First-principles data

Crystal; Functional; Remark; Migration barrier of the Hf_Ru–V_Ru complex [eV]
Hf diffusion in bulk hcp Ru; r²SCAN; this method missed its lab check; 2.36